| formula | symmetry | functional | result |
|---|---|---|---|
| PuYLi2O6 | R-3 | r2SCAN shifted to the HSE06 gap | zero-frequency electronic refractive index 2.17; ε_inf 4.70; optical constant n at 589 nm 2.28; long-wavelength refractive-index anisotropy 0.034; birefringence value (Δn) at λ = 589 nm 0.047; Abbe number 12 |
| RhBa2H5 | I4mm | r2SCAN shifted to the HSE06 gap | zero-frequency electronic refractive index 2.79; ε_inf 7.78; optical constant n at 589 nm 1.97; long-wavelength refractive-index anisotropy 0.346; birefringence value (Δn) at λ = 589 nm 0.412; photon energy at which the direct absorption coefficient reaches 1 μm⁻¹ 0.93 eV |